Computed values

Compound; System; Theory; Remark; Spin-up minus spin-down electron count in the atom's Voronoi cell [electrons]
monoclinic HfO2; Sr_Hf–Sn_Hf pair, charge -1, spin 1/2, about C1 symmetry, nucleus: Hf with 7 O at 2.03 to 2.29 Å, 2.14 Å from the atom with the most spin; r²SCAN on HSE06 geometries; this charge is never the stable one; 0.000